[one-shot HSE06 on r2SCAN+rVV10 orbitals and geometries] free-standing ZrO2 slab (parent phase: polar orthorhombic Pca21, orientation: (111), cation layers: 6), c-polarized, +P face with 1 extra OH⁻ and −P face with 1 extra H⁺, doped 2 Y for Zr with 1 O vacancy per 46 Å² cell, dopants at the −P surface (remark: the same calculation in r2SCAN+rVV10 missed its lab check; includes a lasting rearrangement of the host): energy change on moving Y from the middle of the film to this layer (negative if favorable) = -0.636 eV per Y
[one-shot HSE06 on r2SCAN+rVV10 orbitals and geometries] a free-standing (001) film of 6 cation layers cut from monoclinic (P21/c) Hf0.5Zr0.5O2, Hf and Zr in alternate planes, 2×1 cell, bare, doped with 1 Y for Hf and 1 interstitial H per 53 Å² cell, dopants in the second cation layer at the face with the lower vacuum level before doping (remark: the same calculation in r2SCAN+rVV10 missed its lab check; includes a move of the H to the surface): energy change on moving Y from the middle of the film to this layer (negative if favorable) = -1.068 eV per Y
[one-shot HSE06 on r2SCAN+rVV10 orbitals and geometries] isolated slab of 6 cation layers cleaved from bulk rutile GeO2 (P42/mnm) along the (110) plane, p(2×1), clean surfaces, 2 Y on Ge sites plus 1 O vacancy per 36 Å², dopants one cation layer below the surface (remark: the same calculation in r2SCAN+rVV10 missed its lab check): energy change on moving Y from the middle of the film to this layer (negative if favorable) = 0.025 eV per Y